Calculated properties

| Crystal | Symmetry | System | Method | Remark | Result |
|---|---|---|---|---|---|
| CI3F | Pnma | at a pressure of 1.5 GPa | r2SCAN+D3(BJ) | doubtful | directionally averaged hole effective mass (harmonic mean) 0.982 m_e |
| C3H6N8 | P-1 | at 0.5 GPa | HSEsol | doubtful | directionally averaged hole effective mass (harmonic mean) 2.490 m_e |
| RbBeP (rubidium beryllium phosphide) | P63/mmc | - | DFT-r2SCAN | - | directionally averaged hole effective mass (harmonic mean) 0.414 m_e |
| RbKCdO2 (rubidium potassium cadmium oxide) | I4mm | under biaxial strain of +3% in the (001) plane | PBEsol+D3(BJ) | - | directionally averaged hole effective mass (harmonic mean) 1.931 m_e; energy difference ΔE with respect to the unstrained lattice 5.646 meV atom⁻¹; average in-plane stress (tensile positive) 1.376 GPa |